First-principles data

| Crystal | Symmetry | System | Functional | Result |
|---|---|---|---|---|
| U3Cu4Ge4 | C2/m | As-on-Ge substitution (6-fold site), 1 of 12 replaced | PBEsol+SOC | density of states N(E) averaged over approximately E_F ± 0.4 eV 1.489 states/eV per atom; net spin magnetisation per cell 18.96 μB; maximum local spin moment 1.908 μB; magnitude of the largest atomic orbital magnetic moment 2.348 μB |
| Hf5Ru6Sn | Immm | - | hybrid DFT (HSE06) | density of states N(E) averaged over approximately E_F ± 0.4 eV 0.063 states/eV per atom |